Computed values

Crystal; Case; Method; Remark; Result
amorphous In-Ga oxide (In:Ga = 1:5); "O atom (neighbours Ga at 1.82 Å (which has 4 O), Ga at 1.85 Å (4 O), In at 2.10 Å (4 O); 2.69 Å from the defect) at an O vacancy holding one H (charge 0; as H on metal; the missing O was bonded to 1 In and 2 Ga; nearest metals Ga at 1.8 Å, In at 2.1 Å, Ga at 2.7 Å, Ga at 3.5 Å and Ga at 3.6 Å)"; LAK on r²SCAN geometries; "a learned potential made the glass; it may ionize in a larger cell; this form is never the stable one in HSE06"; "net s spin on the atom (in its PAW sphere) 0.012 electrons; net p spin on the atom (in its PAW sphere) 0.045 electrons"
low-density amorphous InGaZnO4 (5.24 g/cm³); "H atom (neighbours Zn at 1.55 Å (which has 2 O); nearest O at 2.74 and 2.77 Å) at an O vacancy holding one H (charge 0; as H on metal; the missing O was bonded to 1 In, 1 Ga and 1 Zn; nearest metals Zn at 2.1 Å, Ga at 2.2 Å, In at 2.3 Å, Zn at 2.8 Å and In at 3.0 Å)"; HSE06 on r²SCAN geometries; "a learned potential made the glass; this form is never the stable one in HSE06"; net s spin on the atom (in its PAW sphere) 0.014 electrons
amorphous Ga-Zn mixed oxide with a molar Ga-to-Zn ratio of 1:1; "Ga atom (neighbours O at 1.83, 1.84 and 1.96 Å; nearest metal Zn at 3.02 Å; 1.87 Å from the defect) with the most spin in its sphere at an O vacancy (charge +1; the missing O was bonded to 2 Ga and 1 Zn; nearest metals Ga at 1.9 Å, Zn at 1.9 Å, Ga at 2.5 Å, Zn at 3.0 Å and Ga at 3.4 Å)"; HSE06 on r²SCAN geometries; "a learned potential made the glass; this form is never the stable one in HSE06"; "net s spin on the atom (in its PAW sphere) 0.094 electrons; net p spin on the atom (in its PAW sphere) 0.104 electrons; net d spin on the atom (in its PAW sphere) 0.011 electrons"
amorphous In-Ga mixed oxide with a molar In-to-Ga ratio of 1:1; "In atom (neighbours O at 2.13, 2.14, 2.14, 2.15, 2.21 and 2.42 Å; nearest metal Ga at 2.93 Å; 4.98 Å from the defect) at an O vacancy (charge +1; the missing O was bonded to 1 In and 2 Ga; nearest metals Ga at 1.7 Å, In at 1.9 Å, Ga at 2.5 Å, Ga at 3.3 Å and In at 3.4 Å)"; LAK on r²SCAN geometries; "a learned potential made the glass; this form is never the stable one in HSE06"; "net s spin on the atom (in its PAW sphere) 0.002 electrons; net p spin on the atom (in its PAW sphere) 0.001 electrons; net d spin on the atom (in its PAW sphere) 0.001 electrons"
amorphous In-Ga-Zn oxide (In:Ga:Zn = 1:4:1); "O atom (neighbours Ga at 1.86 Å (which has 4 O), Zn at 2.05 Å (4 O), Zn at 2.10 Å (5 O), Ga at 2.14 Å (5 O); 5.52 Å from the defect) at an O vacancy holding one H (charge 0; as H on metal; the missing O was bonded to 2 Ga; nearest metals Ga at 1.8 Å, Ga at 2.5 Å, Zn at 2.7 Å, Ga at 2.8 Å and Zn at 3.0 Å)"; LAK on r²SCAN geometries; "a learned potential made the glass; this form is never the stable one in HSE06"; "net s spin on the atom (in its PAW sphere) 0.007 electrons; net p spin on the atom (in its PAW sphere) 0.070 electrons"
amorphous In-Ga-Zn oxide (In:Ga:Zn = 3:2:1); "In atom (neighbours O at 2.06, 2.10, 2.13, 2.14 and 2.36 Å; nearest metal In at 3.35 Å; 5.59 Å from the defect) at an O vacancy holding one H (charge 0; as H on metal; the missing O was bonded to 1 In, 1 Ga and 1 Zn; nearest metals Ga at 1.9 Å, In at 2.0 Å, Zn at 2.3 Å, In at 2.8 Å and Ga at 3.0 Å)"; DFT-r2SCAN; "a learned potential made the glass; it may ionize in a larger cell; this form is never the stable one in HSE06"; "net s spin on the atom (in its PAW sphere) 0.004 electrons; net p spin on the atom (in its PAW sphere) 0.001 electrons; net d spin on the atom (in its PAW sphere) 0.000 electrons"
amorphous In-Zn mixed oxide with a molar In-to-Zn ratio of 1:3; "Zn atom (neighbours O at 1.89, 1.90 and 1.95 Å; H at 1.74 Å; nearest metal Zn at 2.70 Å; 1.74 Å from the defect) at interstitial H (charge 0; as H on metal; nearest metals Zn at 1.7 Å, Zn at 1.9 Å, In at 2.1 Å, In at 2.7 Å and Zn at 3.1 Å)"; DFT-r2SCAN; "a learned potential made the glass; the structure isn't a minimum in HSE06; this form is never the stable one in HSE06"; "net s spin on the atom (in its PAW sphere) -0.006 electrons; net p spin on the atom (in its PAW sphere) 0.015 electrons; net d spin on the atom (in its PAW sphere) 0.045 electrons"
amorphous indium gallium zinc oxide with an atomic ratio of In:Ga:Zn = 2:1:1; "H atom (neighbours Ga at 1.90 Å (which has 5 O); nearest O at 2.36 and 2.55 Å) with the most spin in its sphere at interstitial H (charge 0; as H on metal; nearest metals Ga at 1.9 Å, Zn at 2.6 Å, Ga at 2.7 Å, Ga at 2.8 Å and In at 2.9 Å)"; HSE06 on r²SCAN geometries; "a learned potential made the glass; this form is never the stable one in HSE06"; net s spin on the atom (in its PAW sphere) 0.308 electrons
amorphous indium gallium zinc oxide with an atomic ratio of In:Ga:Zn = 2:3:1; "Ga atom (neighbours O at 1.82, 1.86, 1.86 and 1.86 Å; nearest metal In at 3.04 Å; 4.83 Å from the defect) at an O vacancy (charge +1; the missing O was bonded to 1 In, 2 Ga and 1 Zn; nearest metals Ga at 1.8 Å, Ga at 2.3 Å, In at 2.3 Å, Zn at 2.8 Å and Ga at 3.4 Å)"; HSE06 on r²SCAN geometries; "a learned potential made the glass; this form is never the stable one in HSE06"; "net s spin on the atom (in its PAW sphere) 0.002 electrons; net p spin on the atom (in its PAW sphere) 0.003 electrons; net d spin on the atom (in its PAW sphere) 0.001 electrons"
amorphous Ga-Zn oxide (Ga:Zn = 5:1); "Ga atom (neighbours O at 1.82, 1.84, 1.85 and 1.88 Å; nearest metal Zn at 2.91 Å; 4.97 Å from the defect) at an O vacancy holding two H (charge +1; as one H on metal and a hydroxyl; the missing O was bonded to 3 Ga; nearest metals Ga at 1.8 Å, Ga at 1.9 Å, Ga at 2.3 Å, Zn at 2.8 Å and Ga at 3.0 Å)"; HSE06 on r²SCAN geometries; "a learned potential made the glass; this form is never the stable one in HSE06"; "net s spin on the atom (in its PAW sphere) 0.005 electrons; net p spin on the atom (in its PAW sphere) 0.004 electrons; net d spin on the atom (in its PAW sphere) 0.001 electrons"
amorphous In-Ga mixed oxide with a molar In-to-Ga ratio of 1:2; "Ga atom (neighbours O at 1.88, 1.90, 1.94 and 2.13 Å; nearest metal In at 3.00 Å; 1.93 Å from the defect) at an O vacancy (charge +1; the missing O was bonded to 1 In and 2 Ga; nearest metals Ga at 1.5 Å, Ga at 1.9 Å, In at 2.4 Å, Ga at 3.5 Å and Ga at 3.5 Å)"; DFT-r2SCAN; "a learned potential made the glass; this form is never the stable one in HSE06"; "net s spin on the atom (in its PAW sphere) 0.027 electrons; net p spin on the atom (in its PAW sphere) 0.042 electrons; net d spin on the atom (in its PAW sphere) 0.012 electrons"
amorphous Ga-Zn mixed oxide with a molar Ga-to-Zn ratio of 1:2; "Zn atom (neighbours O at 1.94, 1.95, 1.97 and 1.99 Å; nearest metal Ga at 2.83 Å; 2.58 Å from the defect) at interstitial H (charge 0; as H on metal; nearest metals Zn at 1.8 Å, Zn at 1.8 Å, Zn at 2.0 Å, Zn at 2.6 Å and Ga at 2.8 Å)"; HSE06 on r²SCAN geometries; "a learned potential made the glass; the structure isn't a minimum in HSE06; this form is never the stable one in HSE06"; "net s spin on the atom (in its PAW sphere) -0.002 electrons; net p spin on the atom (in its PAW sphere) -0.003 electrons; net d spin on the atom (in its PAW sphere) 0.000 electrons"
amorphous indium gallium zinc oxide with an atomic ratio of In:Ga:Zn = 2:2:1; "O atom (neighbours Ga at 1.90 Å (which has 4 O), In at 2.13 Å (4 O), Ga at 2.19 Å (5 O), In at 2.37 Å (6 O); 2.39 Å from the defect) at interstitial H (charge 0; as H on metal; nearest metals In at 2.3 Å, Ga at 2.3 Å, In at 2.4 Å, Ga at 2.4 Å and Ga at 2.9 Å)"; DFT-r2SCAN; "a learned potential made the glass; this form is never the stable one in HSE06"; "net s spin on the atom (in its PAW sphere) 0.003 electrons; net p spin on the atom (in its PAW sphere) 0.071 electrons"
amorphous In-Ga mixed oxide with a molar In-to-Ga ratio of 3:1; "In atom (neighbours O at 2.03, 2.09, 2.10, 2.15 and 2.24 Å; nearest metal In at 3.21 Å; 5.12 Å from the defect) at an O vacancy (charge +1; the missing O was bonded to 4 In; nearest metals In at 2.0 Å, In at 2.3 Å, In at 2.6 Å, In at 3.4 Å and In at 3.9 Å)"; LAK on r²SCAN geometries; "a learned potential made the glass; it may ionize in a larger cell; this form is never the stable one in HSE06"; "net s spin on the atom (in its PAW sphere) 0.003 electrons; net p spin on the atom (in its PAW sphere) 0.002 electrons; net d spin on the atom (in its PAW sphere) 0.001 electrons"
amorphous In-Ga mixed oxide with a molar In-to-Ga ratio of 2:1; "In atom (neighbours O at 2.04, 2.08, 2.16 and 2.51 Å; nearest metal In at 3.10 Å; 1.86 Å from the defect) with the most spin in its sphere at an O vacancy (charge +1; the missing O was bonded to 3 In and 1 Ga; nearest metals In at 1.9 Å, In at 2.1 Å, Ga at 2.2 Å, In at 2.7 Å and Ga at 3.3 Å)"; HSE06 on r²SCAN geometries; "a learned potential made the glass; this form is never the stable one in HSE06"; "net s spin on the atom (in its PAW sphere) 0.129 electrons; net p spin on the atom (in its PAW sphere) 0.084 electrons; net d spin on the atom (in its PAW sphere) 0.008 electrons"
amorphous indium gallium zinc oxide with an atomic ratio of In:Ga:Zn = 1:3:6; "O atom (neighbours Ga at 1.86 Å (which has 3 O), Zn at 2.01 Å (5 O), Zn at 2.05 Å (4 O), Zn at 2.20 Å (4 O); 1.71 Å from the defect) at an O vacancy holding one H (charge 0; as H on metal; the missing O was bonded to 1 Ga and 3 Zn; nearest metals Zn at 1.5 Å, Ga at 2.1 Å, Zn at 2.6 Å, Zn at 3.1 Å and Ga at 3.2 Å)"; HSE06 on r²SCAN geometries; "a learned potential made the glass; this form is never the stable one in HSE06"; "net s spin on the atom (in its PAW sphere) 0.004 electrons; net p spin on the atom (in its PAW sphere) 0.083 electrons"